formula & system & functional & remark & result \\
\hline
CH$_4$ adsorbed on dehydrated a-SiO$_2$ with strained, exposed Si sites and a free OH density of 1.4 nm⁻² & coverage 0.69 per nm², intact & r2SCAN+rVV10 & one small patch, and a learned potential made the glass; the surface is metastable, as it has a lower form & deformation energy of the surface 0.00 eV; deformation energy of the adsorbate 0.00 eV; interaction energy of the deformed adsorbate and surface -0.26 eV; nonlocal dispersion term of the adsorption energy -0.15 eV; zero-point energy change on adsorption 0.04 eV; highest harmonic wavenumber of the adsorbate 3150 cm-1 \\
pyridine adsorbed on hydroxylated monoclinic HfO2(001), with 7.6 bridging OH per nm² & coverage 0.95 per nm², intact & r2SCAN+rVV10 & - & deformation energy of the surface 0.46 eV; deformation energy of the adsorbate 0.02 eV; interaction energy of the deformed adsorbate and surface -1.61 eV; nonlocal dispersion term of the adsorption energy -0.41 eV \\
adsorption structure of InCl$_3$ on bare, non-hydroxylated α-Al$_2$O$_3$(0001) & coverage 0.73 per nm², intact & r2SCAN+rVV10 & - & deformation energy of the surface 1.82 eV; deformation energy of the adsorbate 1.61 eV; interaction energy of the deformed adsorbate and surface -8.47 eV; nonlocal dispersion term of the adsorption energy -0.50 eV; zero-point energy change on adsorption 0.05 eV; highest harmonic wavenumber of the adsorbate 376 cm-1 \\
SiH3(NMe2) adsorbed on Si(111), with one H on each top Si atom & coverage 0.87 per nm², intact & r2SCAN+rVV10 & - & deformation energy of the surface 0.00 eV; deformation energy of the adsorbate 0.00 eV; interaction energy of the deformed adsorbate and surface -0.28 eV; nonlocal dispersion term of the adsorption energy -0.22 eV \\